According to HSEsol, an ultrathin sheet of SbGaTe3 (P21/m, no. 11) (2L) has a calculated lowest direct bandgap of 0.855 eV.
At the r2SCAN level, a (001)-oriented surface of V4AlSe8 (F-43m, no. 216) (slab thickness = 10.1 Å) shows an electron affinity (EA) of 5.13 eV.
At the r2SCAN level, a (100)-oriented surface of NbRh2Zn (I4/mmm, no. 139) (slab thickness = 4.0 Å) shows a near-Fermi-level density of states (DOS, window half-width ≈ 0.2 eV) of 0.956 states/eV per atom.
At the PBEsol level, a (110)-oriented surface of MgBeSe2 (I-42d, no. 122) (slab thickness = 6.0 Å) shows an ionization energy of 5.93 eV.
At the r2SCAN level, the point defect Mg(In) in Zr6CoIn2 (P-62m, no. 189) (25% Mg-doped) shows a near-Fermi-level density of states (DOS, window half-width ≈ 0.4 eV) of 1.073 states/eV per atom.
According to r2SCAN, In5NP3Sb (Cm, no. 8) has a calculated E_g of 0.00 eV.
At the PBEsol level, SrPb3TiVO8 (Amm2) shows a magnetic moment of 0.06 μB per atom.
According to HSE06, a (110)-oriented surface of ScZrRuFe (F-43m, no. 216) (slab thickness = 11.1 Å) has a calculated E_g of 0.00 eV.
At the PET-OMat-S+D3(BJ) (machine-learned potential) level, the point defect Ga(C) in C (Fd-3m, no. 227) (1 in every 54 substituted) shows a substitution energy of 7.91 eV.
According to PBEsol+DMFT, the (10-10) surface of MoPt5 (P-62m) (4.1 Å film) has a maximum long-time d-shell magnetic moment in the paramagnetic phase of 0.470 Bohr magnetons, a largest instantaneous d-electron local moment of 1.893 Bohr magnetons and a mass enhancement factor of 1.096.
According to HSE06, the (010) surface of MgNiSi (Pnma) (9.9 Å film) has a work function φ of 4.41 eV.
According to HSE12, the point defect Pt(Ta) (site 1 of 2) in 6R-TaSe2 (R3m, no. 160) (1 in every 8 substituted) has a near-Fermi-level density of states (DOS, window half-width ≈ 0.4 eV) of 0.361 states/eV per atom.
According to HISS, VMo3Ge5Si3 (Pm, no. 6) has a near-Fermi-level density of states (DOS, window half-width ≈ 0.4 eV) of 0.194 states/eV per atom.
At the rev-vdW-DF2 level, an ultrathin sheet of TaMoSe4 (Cm, no. 8) (1L) shows an electron affinity (EA) of 5.20 eV.
According to rev-vdW-DF2, Pb5SnSe6 (Amm2, no. 38) has a calculated lowest direct bandgap of 0.679 eV.
According to PBEsol, Hf2Ti4BiSb (P-1, no. 2) has a volume of 19.5 Å³/atom.
According to HISS, the point defect Hg(Ga) (3-fold site) in SrGa6 (P4/mmm, no. 123) (1 in every 24 substituted) has a near-Fermi-level density of states (DOS, window half-width ≈ 0.4 eV) of 0.240 states/eV per atom.
At the r2SCAN+D3(BJ) level, V3Se2 (I4/mmm, no. 139) shows a D_calc of 6.401 g/cm^3, a ⟨d_NN⟩ of 2.534 Å and an average distance d_avg from Se to the 5 nearest atoms of 2.535 Å.
At the WC level, the point defect Pt(Fe) (site 2 of 4) in Sc3Fe8Ga (R3m, no. 160) (12.5% Pt-doped) shows a near-Fermi-level density of states (DOS, window half-width ≈ 0.4 eV) of 0.860 states/eV per atom, a spin polarisation of the electronic states near the Fermi level of -17.94 %, a net μ_spin per cell of 11.19 Bohr magnetons and a maximum spin magnetic moment on a single atom of 1.806 Bohr magnetons.
At the HSE06 level, La2Rh5B4 (Fmmm) (remark: doubtful: it includes the strain energy of another functional's geometry) shows an E_f of -0.88 eV per atom.
According to r2SCAN, Sb3Te2 (C2/m, no. 12) has a volume of 32.3 Å³/atom.
At the PBEsol level, RbKNaSb (P-3m1) shows an elastic-constant Debye temperature T_D of 174.2 K.
According to MS1, a (100)-oriented surface of Co2Ni (I4/mmm, no. 139) (slab thickness = 6.1 Å) (remark: doubtful: it includes the strain energy of another functional's geometry) has a surface energy γ of 2.56 J/m².
According to r2SCAN, Pt3Cu4 (R3, no. 146) has a near-Fermi-level density of states (DOS, window half-width ≈ 0.4 eV) of 0.623 states/eV per atom.